Relaxed structures from a DFT study of interstitial H near the interface of Al2O3 on Al0.25Ga0.75N(0001)

They can include metastable forms and reference structures, such as a clean host or a free molecule. Learned potentials proposed many of the starting structures, and made any amorphous part.

A periodic cell (Al71Ga56H5N75O79, charge +1), relaxed in HSE06:
286
Lattice="11.4785 0 0 -0.4415 11.47 0 -0.3357 -0.4538 23.5157" pbc="T T T"
N 3.467 0.876 0.015
N 5.466 3.153 0.008
N 7.825 5.454 0.02
N 8.763 2.375 0.085
N 2.511 3.995 0.126
N 10.947 4.791 0.124
N 0.788 10.078 0.065
N 0.347 1.677 0.213
N 4.698 6.286 0.21
N 6.916 8.573 0.187
N 6.529 0.166 0.321
N 1.729 7.078 0.289
N 10.023 7.819 0.327
N 3.942 9.329 0.258
N 9.108 10.913 0.324
Al 5.143 1.436 0.734
Ga 2.171 2.174 0.735
Ga 10.478 3.007 0.767
Ga 4.291 4.474 0.783
Ga 1.214 5.256 0.821
Ga 9.549 5.97 0.806
Ga 6.529 6.733 0.776
Ga 2.55 10.613 0.764
Ga 10.95 11.33 0.814
Al 8.285 0.718 0.873
Al 3.479 7.577 0.857
Ga 0.341 8.341 0.857
Ga 8.659 9.08 0.901
Al 5.661 9.825 0.867
H 7.528 3.83 1.944
N 5.166 1.395 2.676
N 2.151 2.168 2.708
N 10.511 2.966 2.716
N 4.312 4.488 2.735
N 6.524 6.789 2.736
N 3.397 7.557 2.742
N 2.546 10.665 2.723
N 8.242 0.69 2.755
N 1.231 5.3 2.769
N 9.6 6.008 2.765
N 0.388 8.303 2.796
N 8.719 9.085 2.816
N 5.657 9.891 2.75
N 10.943 11.367 2.755
N 7.418 3.736 2.942
Al 6.502 0.182 3.345
Al 3.434 0.923 3.347
Ga 0.369 1.69 3.366
Ga 8.784 2.427 3.433
Ga 5.59 3.179 3.365
Ga 2.539 3.974 3.36
Ga 10.943 4.746 3.398
Ga 4.75 6.284 3.367
Al 1.678 7.043 3.385
Ga 10.069 7.806 3.388
Ga 6.946 8.581 3.411
Ga 3.863 9.365 3.356
Ga 0.804 10.111 3.405
Ga 9.161 10.88 3.398
Ga 7.846 5.574 3.452
N 6.524 0.179 5.244
N 3.405 0.894 5.26
N 0.313 1.719 5.32
N 5.64 3.211 5.305
N 2.544 3.974 5.307
N 4.797 6.313 5.319
N 1.664 7.033 5.28
N 10.036 7.834 5.337
N 3.839 9.386 5.303
N 0.824 10.125 5.347
N 9.171 10.834 5.348
N 8.792 2.463 5.362
N 10.924 4.704 5.353
N 7.815 5.557 5.372
N 6.986 8.56 5.36
Ga 5.175 1.421 5.92
Ga 7.415 3.73 5.946
Ga 4.316 4.508 5.911
Al 6.523 6.815 5.942
Ga 3.427 7.581 5.925
Ga 0.348 8.326 5.946
Al 8.735 9.081 5.94
Ga 5.63 9.868 5.922
Al 2.55 10.629 5.932
Ga 11.389 -0.085 5.972
Ga 8.285 0.664 5.953
Ga 2.098 2.189 5.957
Al 10.515 2.955 5.976
Ga 1.224 5.253 5.962
Ga 9.617 6.03 5.956
N 4.272 4.495 7.845
N 6.532 6.81 7.82
N 8.755 9.097 7.834
N 2.568 10.605 7.83
N -0.056 -0.053 7.926
N 8.287 0.7 7.902
N 5.163 1.442 7.864
N 2.062 2.225 7.929
N 10.506 2.904 7.877
N 7.44 3.698 7.888
N 1.254 5.224 7.934
N 9.625 6.011 7.886
N 3.434 7.621 7.874
N 0.35 8.314 7.891
N 5.587 9.876 7.867
Ga 4.756 6.299 8.429
Ga 6.503 0.189 8.516
Ga 3.398 0.918 8.518
Al 8.753 2.446 8.473
Ga 5.628 3.233 8.452
Al 2.574 3.967 8.489
Ga 10.914 4.717 8.523
Ga 7.843 5.524 8.481
Ga 1.681 7.052 8.515
Ga 10.062 7.796 8.518
Ga 6.964 8.621 8.451
Al 3.858 9.377 8.475
Ga 0.812 10.093 8.543
Ga 9.199 10.882 8.514
Al 0.335 1.685 8.555
N 4.77 6.277 10.344
N 8.781 2.469 10.353
N 5.607 3.268 10.384
N 2.655 3.977 10.398
N 7.814 5.535 10.425
N 6.943 8.697 10.381
N 3.857 9.412 10.37
N 6.466 0.204 10.474
N 3.371 0.889 10.484
N 0.308 1.679 10.502
N 10.88 4.697 10.487
N 1.696 7.026 10.487
N 10.065 7.761 10.461
N 0.853 10.043 10.507
N 9.219 10.883 10.457
Ga 7.409 3.715 10.923
Ga 1.239 5.197 10.898
Ga 5.127 1.51 11.03
Al 10.463 2.93 11.048
Al 4.386 4.559 10.991
Ga 6.506 6.864 10.964
Ga 3.497 7.596 10.977
Ga 8.751 9.107 11.008
Al 5.598 9.904 10.991
Ga 8.286 0.688 11.066
Ga 2.088 2.226 11.069
Ga 0.344 8.254 11.149
Al 2.556 10.599 11.114
Ga -0.055 -0.185 11.19
Ga 9.542 6.01 11.174
H 8.328 0.723 12.606
O 1.16 4.981 12.727
O 6.607 7.341 12.729
O 5.339 9.898 12.73
O 4.743 2.014 12.847
O 7.341 3.363 12.754
O 4.742 4.758 12.755
O 3.881 7.474 12.778
O 9.076 8.959 12.828
O 10.412 2.971 12.874
O 2.596 10.788 12.91
O 1.878 2.415 12.994
O 9.009 6.11 13.006
O -0.237 10.729 12.997
O 0.24 7.872 13.051
Al 5.694 3.379 13.62
Al 8.164 7.644 13.556
Al 8.765 2.841 13.746
Al 0.519 3.549 13.667
Al 5.328 8.285 13.692
Al 3.996 6.034 13.799
Al 0.84 6.368 13.782
Al 4.171 10.723 13.826
Al 10.584 9.193 13.943
Al 3.331 2.148 13.979
Al 1.143 11.152 14.194
O 8.701 1.279 14.639
O -0.36 5.362 14.607
O 2.411 6.163 14.651
O 5.55 0.39 14.812
O 4.149 3.519 14.837
Al 9.337 5.7 14.783
O 6.97 8.557 14.754
O 5.107 6.772 14.918
O 4.248 9.298 14.862
O 3.101 0.682 14.999
O 9.031 3.951 15.048
O 9.596 7.595 14.986
O 0.438 0.79 15.086
O 6.693 2.904 15.08
O 0.758 9.646 15.124
O 9.485 10.184 15.121
Al 10.167 0.432 15.276
Al 7.047 1.083 15.427
O 0.835 3.342 15.406
O 7.531 5.849 15.531
Al 8.01 9.535 15.835
Al 6.514 7.233 16.001
Al 7.506 4.135 16.164
Al 4.519 0.74 16.341
Al -0.117 4.731 16.326
Al 2.358 6.335 16.418
O 7.281 11.006 16.406
Al 4.032 9.016 16.546
Al 0.538 1.921 16.559
Al 4.349 3.847 16.57
O 2.519 8.086 16.733
O 10.306 1.246 16.818
O 9.754 5.692 16.819
Al 0.999 9.101 16.767
O 0.755 6.107 16.901
Al 9.646 7.472 16.884
O 6.151 1.327 17.029
O 7.991 8.171 16.98
O 3.815 2.253 17.122
O 5.927 4.411 17.205
O 5.315 7.944 17.221
O 3.275 5.099 17.285
O 10.82 8.756 17.292
O 3.96 10.648 17.293
O -0.226 3.392 17.551
O 8.486 3.705 17.662
Al 7.159 0.274 17.917
O 1.509 1.334 18.02
Al 9.598 2.385 17.951
O 1.576 9.797 18.357
Al 9.096 5.253 18.529
O 8.454 1.116 18.676
Al 3.182 2.197 18.76
O 9.726 7.126 18.865
Al 5.059 7.582 18.937
Al 5.88 4.558 19.001
Al 10.274 9.178 18.96
Al 1.518 -0.108 19.103
O 5.899 10.714 19.1
O 2.093 3.593 19.2
Al 2.915 5.219 19.222
O 8.679 10.012 19.195
Al 4.075 10.562 19.198
O -0.632 10.9 19.152
Al 0.26 3.364 19.332
O 4.641 5.914 19.286
O 3.741 8.73 19.272
O 1.692 6.564 19.368
Al 9.846 0.357 19.509
O 3.386 0.512 19.462
O 10.527 2.06 19.495
O 4.817 3.172 19.511
O 10.652 4.855 19.476
O 7.52 5.128 19.538
Al 1.945 8.365 19.526
Al -0.177 6.576 19.678
Al 7.104 9.595 19.715
O 6.48 8.01 19.811
O 0.121 8.427 19.953
O 1.565 -0.355 21.015
O 9.303 0.488 21.247
O 0.537 3.528 21.214
O 3.052 5.012 21.168
O 3.977 10.541 21.196
Al 5.128 2.911 21.317
O 2.044 8.589 21.348
O 3.369 2.196 21.395
O 8.976 3.799 21.435
O 5.774 4.717 21.413
Al 7.594 5.078 21.411
Al 3.158 0.365 21.547
O 6.785 2.281 21.452
O 10.824 6.293 21.454
O 7.226 9.673 21.49
O 8.015 6.849 21.586
O 4.808 7.564 21.603
O 10.016 9.182 21.622
Al 0.466 9.505 21.627
Al 8.495 2.04 21.672
Al 10.616 4.492 21.728
Al 2.22 3.552 21.759
Al 6.611 7.991 21.754
Al 4.444 5.829 21.858
Al 3.661 8.931 21.905
Al 9.625 7.451 22.015
Al 8.744 10.372 22.021
H 0.014 1.201 22.709
H 6.214 -0.334 22.814
H 1.363 6.649 22.786
Ga 6.94 3.162 23.444

A periodic cell (Al71Ga56H5N75O79, net moment 1 μB), relaxed in HSE06:
286
Lattice="11.4785 0 0 -0.4415 11.47 0 -0.3357 -0.4538 23.5157" pbc="T T T"
N 3.494 0.887 0.018
N 5.558 3.194 0.012
N 8.746 2.404 0.13
N 2.523 3.999 0.121
N 10.948 4.799 0.117
N 7.84 5.495 0.071
N 0.797 10.094 0.067
N 0.36 1.681 0.207
N 4.706 6.292 0.208
N 6.918 8.586 0.189
N 6.522 0.124 0.284
N 1.729 7.082 0.286
N 10.036 7.847 0.329
N 3.937 9.324 0.256
N 9.104 10.929 0.332
Al 5.19 1.457 0.716
Ga 2.186 2.177 0.726
Ga 10.482 3.007 0.748
Ga 7.348 3.715 0.67
Ga 4.311 4.468 0.765
Ga 1.218 5.255 0.807
Ga 9.568 6.002 0.809
Ga 6.535 6.761 0.782
Ga 2.563 10.626 0.76
Ga 10.948 11.341 0.81
Al 8.257 0.731 0.875
Al 3.479 7.572 0.85
Ga 0.35 8.355 0.854
Ga 8.661 9.098 0.899
Al 5.656 9.821 0.861
H 6.898 2.018 1.63
N 5.151 1.388 2.689
N 2.145 2.17 2.704
N 10.509 2.97 2.706
N 7.395 3.743 2.708
N 4.309 4.49 2.727
N 6.515 6.802 2.739
N 3.392 7.559 2.738
N 5.652 9.889 2.749
N 2.543 10.666 2.723
N 8.242 0.673 2.771
N 1.234 5.302 2.761
N 9.609 6.016 2.766
N 0.388 8.307 2.797
N 8.719 9.088 2.818
N 10.944 11.37 2.754
Al 6.495 0.177 3.346
Al 3.423 0.927 3.343
Ga 5.627 3.2 3.332
Ga 2.542 3.975 3.346
Ga 3.861 9.366 3.349
Ga 0.357 1.698 3.355
Ga 8.733 2.477 3.36
Ga 10.944 4.747 3.381
Ga 7.83 5.519 3.366
Ga 4.747 6.284 3.353
Al 1.676 7.044 3.377
Ga 10.065 7.807 3.383
Ga 6.947 8.581 3.407
Ga 0.803 10.114 3.399
Ga 9.165 10.882 3.397
N 6.517 0.177 5.245
N 3.397 0.896 5.26
N 0.308 1.722 5.314
N 8.779 2.476 5.318
N 5.639 3.214 5.287
N 2.54 3.976 5.299
N 10.923 4.706 5.342
N 7.808 5.547 5.319
N 4.791 6.314 5.312
N 1.661 7.035 5.276
N 10.032 7.837 5.336
N 3.835 9.386 5.301
N 0.821 10.126 5.346
N 6.984 8.562 5.359
N 9.17 10.837 5.35
Ga 8.283 0.679 5.926
Ga 5.17 1.428 5.902
Ga 2.091 2.193 5.947
Al 10.501 2.957 5.949
Ga 7.412 3.734 5.918
Ga 4.314 4.507 5.894
Ga 9.603 6.026 5.924
Al 6.526 6.807 5.913
Ga 3.425 7.581 5.915
Ga 0.344 8.327 5.938
Al 8.732 9.084 5.933
Ga 5.628 9.867 5.916
Al 2.547 10.63 5.926
Ga 11.387 -0.081 5.964
Ga 1.219 5.253 5.95
N 4.268 4.496 7.834
N 6.531 6.808 7.8
N 8.752 9.098 7.829
N 2.566 10.607 7.827
N -0.058 -0.051 7.922
N 8.284 0.706 7.885
N 5.158 1.445 7.853
N 2.057 2.228 7.925
N 10.498 2.905 7.86
N 7.436 3.701 7.871
N 1.25 5.226 7.927
N 9.618 6.012 7.866
N 3.432 7.622 7.869
N 0.347 8.316 7.887
N 5.584 9.876 7.863
Ga 5.626 3.236 8.439
Ga 4.757 6.299 8.415
Ga 6.96 8.619 8.439
Ga 6.5 0.193 8.501
Ga 3.394 0.922 8.51
Al 0.329 1.69 8.544
Al 8.748 2.45 8.459
Al 2.571 3.97 8.48
Ga 10.907 4.718 8.505
Ga 7.84 5.524 8.468
Ga 1.678 7.053 8.507
Ga 10.057 7.793 8.506
Al 3.856 9.379 8.469
Ga 0.808 10.095 8.537
Ga 9.194 10.886 8.5
N 8.777 2.472 10.342
N 4.769 6.279 10.335
N 5.603 3.271 10.375
N 2.652 3.981 10.391
N 7.811 5.537 10.416
N 6.939 8.7 10.373
N 3.854 9.415 10.366
N 9.216 10.884 10.447
N 6.461 0.207 10.463
N 3.367 0.892 10.48
N 0.304 1.682 10.495
N 10.876 4.699 10.476
N 1.694 7.029 10.481
N 10.062 7.76 10.453
N 0.851 10.044 10.502
Ga 7.404 3.717 10.916
Ga 1.234 5.2 10.89
Ga 5.123 1.514 11.026
Al 10.458 2.933 11.042
Al 4.384 4.562 10.986
Ga 6.504 6.867 10.959
Ga 3.496 7.598 10.971
Ga 8.748 9.108 11
Al 5.594 9.909 10.987
Ga 8.282 0.69 11.055
Ga 2.085 2.231 11.066
Ga 0.341 8.255 11.145
Al 2.554 10.601 11.11
Ga -0.058 -0.184 11.183
Ga 9.538 6.011 11.171
H 8.321 0.718 12.595
O 7.336 3.365 12.749
O 1.156 4.989 12.72
O 6.607 7.35 12.723
O 5.334 9.908 12.727
O 4.739 2.021 12.845
O 4.738 4.76 12.752
O 3.884 7.481 12.772
O 9.076 8.958 12.821
O 10.406 2.976 12.868
O 2.594 10.787 12.906
O 1.879 2.428 12.989
O 9.007 6.112 13.006
O 0.24 7.873 13.047
O -0.237 10.727 12.989
Al 5.693 3.38 13.627
Al 8.165 7.647 13.557
Al 8.757 2.848 13.748
Al 0.512 3.561 13.666
Al 5.33 8.294 13.692
Al 3.999 6.041 13.796
Al 0.839 6.37 13.785
Al 4.167 10.735 13.833
Al 10.582 9.193 13.944
Al 3.328 2.158 13.983
Al 1.143 11.151 14.189
O 8.698 1.277 14.622
O -0.363 5.354 14.596
O 2.415 6.168 14.646
O 5.551 0.399 14.815
O 4.157 3.521 14.847
Al 9.335 5.704 14.794
O 6.974 8.561 14.751
O 5.111 6.78 14.911
O 4.251 9.306 14.865
O 3.108 0.682 14.991
O 9.027 3.954 15.049
O 9.598 7.6 14.987
O 0.448 0.796 15.067
O 6.699 2.908 15.082
O 0.752 9.645 15.122
O 9.486 10.194 15.114
Al 10.175 0.445 15.26
Al 7.053 1.081 15.434
O 0.845 3.35 15.399
O 7.526 5.85 15.532
Al 8.017 9.54 15.837
Al 6.517 7.239 16.005
Al 7.505 4.137 16.181
Al -0.115 4.74 16.327
Al 4.522 0.75 16.354
Al 2.362 6.345 16.416
O 7.279 11.007 16.403
Al 0.554 1.929 16.558
Al 4.357 3.853 16.589
Al 4.034 9.026 16.554
O 2.519 8.097 16.726
O 10.316 1.284 16.779
O 9.752 5.689 16.816
Al 0.993 9.103 16.77
O 0.747 6.139 16.864
Al 9.648 7.469 16.907
O 6.159 1.329 17.033
O 7.991 8.172 16.977
O 3.822 2.259 17.137
O 5.934 4.411 17.231
O 5.314 7.945 17.221
O 3.272 5.109 17.286
O 10.81 8.773 17.298
O 3.957 10.656 17.297
O -0.203 3.411 17.552
O 8.495 3.703 17.665
Al 7.169 0.279 17.927
O 1.512 1.328 18.001
Al 9.614 2.384 17.951
O 1.564 9.801 18.359
O 8.491 1.101 18.644
Al 9.082 5.244 18.556
Al 3.261 2.232 18.814
O 9.726 7.112 18.858
Al 5.063 7.584 18.942
Al 10.281 9.21 18.971
Al 1.523 -0.088 19.1
Al 5.887 4.549 19.051
O 5.904 10.702 19.087
O 2.102 3.593 19.215
Al 2.924 5.22 19.243
O 8.684 10.015 19.212
Al 4.083 10.566 19.212
O -0.633 10.923 19.179
Al 0.274 3.365 19.336
O 4.644 5.922 19.298
O 3.737 8.73 19.261
O 1.681 6.563 19.357
O 3.396 0.521 19.467
O 10.552 2.063 19.481
O 4.781 3.198 19.531
O 10.643 4.844 19.495
Al 1.94 8.366 19.527
Al 9.845 0.389 19.561
O 7.526 5.122 19.57
Al -0.187 6.574 19.693
Al 7.109 9.6 19.726
O 6.485 8.013 19.811
O 0.113 8.428 19.956
O 1.58 -0.349 21.018
O 6.712 2.018 21.218
O 0.54 3.53 21.219
O 3.041 5.037 21.175
O 3.976 10.526 21.189
O 9.282 0.523 21.283
O 2.04 8.586 21.346
O 3.392 2.198 21.419
Al 5.216 2.862 21.411
O 5.787 4.688 21.417
Al 3.177 0.372 21.548
O 8.931 3.775 21.47
Al 7.584 5.046 21.507
O 10.807 6.289 21.457
O 7.233 9.669 21.496
O 8.011 6.842 21.607
O 4.813 7.558 21.602
O 10.017 9.198 21.628
Al 0.468 9.518 21.631
Al 10.587 4.468 21.714
Al 8.333 2.043 21.757
Al 2.233 3.553 21.75
Al 6.616 7.989 21.757
Al 4.461 5.812 21.856
Al 3.661 8.92 21.905
Al 9.62 7.46 22.018
Al 8.739 10.396 22.028
H 0.017 1.205 22.703
H 6.212 -0.365 22.777
H 1.363 6.652 22.783

A periodic cell (Al71Ga56H5N75O79, net moment 1 μB), relaxed in HSE06:
286
Lattice="11.4785 0 0 -0.4415 11.47 0 -0.3357 -0.4538 23.5157" pbc="T T T"
N 3.464 0.867 0
N 8.749 2.345 0.074
N 2.515 3.989 0.115
N 10.936 4.789 0.124
N 7.826 5.447 0.09
N 0.79 10.076 0.056
N 0.349 1.671 0.2
N 4.713 6.279 0.21
N 6.918 8.579 0.188
N 6.526 0.153 0.308
N 1.732 7.07 0.288
N 10.032 7.827 0.327
N 3.939 9.317 0.254
N 9.116 10.899 0.315
Ga 7.314 3.61 0.515
Al 5.144 1.432 0.706
Ga 2.171 2.169 0.718
Ga 10.461 2.993 0.732
Ga 4.311 4.45 0.745
Ga 1.211 5.245 0.809
Ga 9.552 5.986 0.827
Ga 6.542 6.746 0.797
Ga 2.552 10.608 0.753
Ga 10.95 11.328 0.803
Al 8.282 0.694 0.865
Al 3.486 7.561 0.854
Ga 0.349 8.341 0.851
Ga 8.664 9.08 0.901
Al 5.657 9.825 0.858
N 7.259 3.238 2.443
N 8.249 0.605 2.749
N 5.101 1.336 2.653
N 2.138 2.171 2.697
N 10.49 2.974 2.695
H 7.47 4.222 2.726
N 4.317 4.487 2.712
N 3.399 7.551 2.742
N 5.634 9.909 2.742
N 2.534 10.655 2.715
N 10.945 11.374 2.75
N 1.229 5.301 2.764
N 9.667 6.085 2.78
N 6.505 6.891 2.752
N 0.416 8.326 2.792
N 8.73 9.084 2.822
Al 6.483 0.185 3.323
Al 3.405 0.909 3.333
Ga 0.352 1.706 3.346
Ga 8.744 2.384 3.338
Ga 5.547 3.114 3.304
Ga 2.541 3.98 3.338
Ga 3.856 9.364 3.346
Ga 10.931 4.754 3.39
Ga 4.768 6.284 3.361
Al 1.683 7.045 3.377
Ga 10.112 7.855 3.398
Ga 6.938 8.649 3.419
Ga 0.808 10.126 3.4
Ga 9.171 10.87 3.397
Ga 7.902 5.782 3.515
N 6.515 0.203 5.231
N 3.398 0.911 5.255
N 0.306 1.741 5.308
N 8.774 2.497 5.292
N 5.647 3.234 5.256
N 2.548 3.99 5.293
N 4.802 6.334 5.322
N 1.665 7.049 5.279
N 3.836 9.402 5.301
N 0.826 10.148 5.348
N 10.926 4.726 5.352
N 7.835 5.645 5.44
N 10.049 7.873 5.351
N 6.985 8.604 5.373
N 9.172 10.858 5.353
Ga 8.278 0.698 5.922
Ga 5.173 1.449 5.897
Ga 2.092 2.208 5.941
Al 10.498 2.976 5.942
Ga 7.42 3.78 5.886
Ga 4.324 4.524 5.887
Ga 3.428 7.597 5.918
Ga 0.36 8.352 5.949
Al 8.737 9.11 5.948
Ga 5.623 9.9 5.92
Al 2.55 10.648 5.928
Ga 11.388 -0.062 5.964
Ga 1.228 5.265 5.951
Ga 9.646 6.069 5.976
Al 6.514 6.865 5.964
N 5.16 1.468 7.848
N 4.273 4.513 7.83
N 6.521 6.844 7.839
N 8.755 9.119 7.843
N 2.569 10.626 7.828
N -0.056 -0.032 7.923
N 8.284 0.727 7.882
N 2.057 2.245 7.92
N 10.497 2.923 7.854
N 7.439 3.725 7.851
N 1.257 5.242 7.929
N 9.638 6.037 7.903
N 3.431 7.641 7.873
N 0.354 8.336 7.897
N 5.583 9.903 7.868
Ga 5.634 3.257 8.434
Ga 4.75 6.316 8.428
Ga 6.5 0.217 8.503
Ga 3.396 0.941 8.507
Al 0.33 1.708 8.541
Al 8.746 2.474 8.453
Al 2.577 3.985 8.479
Ga 10.917 4.731 8.517
Ga 7.843 5.547 8.463
Ga 1.681 7.069 8.513
Ga 10.066 7.822 8.526
Ga 6.961 8.651 8.457
Al 3.857 9.397 8.473
Ga 0.812 10.116 8.541
Ga 9.196 10.91 8.504
N 8.777 2.492 10.336
N 4.766 6.291 10.345
N 5.606 3.287 10.372
N 2.655 3.993 10.39
N 7.812 5.553 10.415
N 6.941 8.721 10.387
N 3.856 9.429 10.369
N 6.462 0.225 10.465
N 3.369 0.907 10.477
N 0.305 1.697 10.493
N 10.881 4.711 10.484
N 1.695 7.042 10.487
N 10.065 7.781 10.468
N 0.853 10.06 10.505
N 9.216 10.903 10.453
Ga 7.405 3.735 10.918
Ga 1.239 5.212 10.895
Ga 5.124 1.531 11.024
Al 10.458 2.945 11.043
Al 4.385 4.573 10.99
Ga 6.505 6.882 10.957
Ga 3.496 7.613 10.977
Ga 8.749 9.128 11.011
Al 5.595 9.926 10.993
Ga 8.283 0.712 11.053
Ga 2.086 2.244 11.065
Al 2.556 10.617 11.109
Ga -0.057 -0.169 11.186
Ga 9.54 6.024 11.17
Ga 0.344 8.271 11.154
H 8.325 0.751 12.592
O 7.333 3.372 12.749
O 1.159 4.992 12.723
O 6.607 7.354 12.724
O 5.336 9.916 12.731
O 4.738 2.026 12.844
O 4.735 4.764 12.757
O 3.882 7.489 12.777
O 9.074 8.967 12.831
O 10.404 2.978 12.868
O 2.593 10.793 12.905
O 1.878 2.431 12.989
O 9.005 6.115 13.004
O -0.239 10.73 12.99
O 0.24 7.876 13.054
Al 5.691 3.383 13.629
Al 8.165 7.649 13.558
Al 8.753 2.843 13.746
Al 0.511 3.564 13.667
Al 5.331 8.299 13.694
Al 3.997 6.047 13.797
Al 0.837 6.371 13.789
Al 4.164 10.736 13.835
Al 10.583 9.196 13.948
Al 3.327 2.157 13.983
Al 1.142 11.153 14.19
O 8.695 1.274 14.626
O -0.366 5.35 14.594
O 2.414 6.166 14.647
O 5.546 0.402 14.816
O 4.157 3.516 14.85
Al 9.331 5.699 14.789
O 6.973 8.561 14.754
O 5.111 6.782 14.912
O 4.25 9.306 14.865
O 3.104 0.681 14.991
O 9.025 3.95 15.046
O 9.594 7.594 14.986
O 0.445 0.796 15.068
O 6.699 2.904 15.08
O 0.751 9.646 15.121
O 9.486 10.19 15.121
Al 10.173 0.442 15.261
Al 7.049 1.079 15.435
O 0.843 3.347 15.399
O 7.523 5.845 15.532
Al 8.015 9.537 15.84
Al 6.516 7.235 16.005
Al 7.502 4.132 16.18
Al -0.12 4.734 16.326
Al 4.517 0.745 16.356
Al 2.36 6.335 16.418
O 7.272 11.002 16.402
Al 0.551 1.925 16.558
Al 4.353 3.843 16.593
Al 4.034 9.018 16.552
O 2.52 8.087 16.722
O 10.314 1.273 16.784
O 9.747 5.683 16.816
Al 0.993 9.093 16.766
O 0.744 6.132 16.863
Al 9.645 7.462 16.9
O 6.154 1.326 17.034
O 7.989 8.166 16.976
O 3.814 2.251 17.14
O 5.931 4.402 17.232
O 5.314 7.938 17.221
O 3.27 5.1 17.287
O 10.811 8.757 17.291
O 3.958 10.648 17.294
O -0.21 3.403 17.549
O 8.491 3.696 17.662
Al 7.161 0.271 17.926
Al 9.609 2.378 17.948
O 1.507 1.321 18.003
O 1.568 9.787 18.352
O 8.484 1.094 18.64
Al 9.078 5.238 18.552
Al 3.241 2.218 18.816
O 9.723 7.112 18.86
Al 5.063 7.572 18.942
Al 10.275 9.183 18.965
Al 1.518 -0.106 19.09
Al 5.882 4.538 19.052
O 5.9 10.691 19.086
O 2.09 3.588 19.211
Al 2.921 5.208 19.242
O 8.679 9.999 19.197
Al 4.08 10.554 19.209
O -0.635 10.901 19.153
Al 0.264 3.358 19.334
O 4.641 5.91 19.297
O 3.738 8.718 19.26
O 1.681 6.551 19.354
Al 9.847 0.366 19.533
O 3.389 0.501 19.458
O 10.546 2.051 19.477
O 4.771 3.187 19.526
O 10.638 4.84 19.484
Al 1.941 8.353 19.522
O 7.524 5.112 19.566
Al -0.188 6.563 19.689
Al 7.106 9.586 19.72
O 6.486 7.997 19.81
O 0.117 8.415 19.948
O 1.566 -0.371 21.003
O 6.717 2.025 21.198
O 0.527 3.524 21.217
O 3.04 5.023 21.176
O 3.969 10.517 21.187
O 9.291 0.49 21.253
O 2.04 8.57 21.343
O 3.355 2.178 21.385
Al 5.196 2.838 21.39
O 5.784 4.673 21.412
Al 3.156 0.355 21.535
O 8.931 3.76 21.462
Al 7.579 5.026 21.497
O 10.805 6.275 21.454
O 7.23 9.655 21.49
O 8.003 6.818 21.616
O 4.812 7.545 21.601
O 10.014 9.171 21.612
Al 0.464 9.496 21.62
Al 8.35 2.01 21.707
Al 2.221 3.542 21.743
Al 10.581 4.46 21.723
Al 6.614 7.975 21.758
Al 4.462 5.8 21.855
Al 3.659 8.909 21.902
Al 9.615 7.44 22.017
Al 8.744 10.372 22.013
H 0.007 1.192 22.696
H 6.221 -0.322 22.8
H 1.37 6.64 22.785
N 5.179 2.691 23.466
